DFT (r2SCAN) gives the (10-10) surface of LiC6 [P6/mmm] (7.5 Å film) a calculated E_gap of 0.0 eV. Measurements on bulk LiC6 (P6/mmm) find a band gap of 0 eV (a metal, no gap).

HSE06@PBE gives an ultrathin sheet of hafnium nitride bromide [#59] (1-layer slab) a calculated E_gap of 3.4 eV.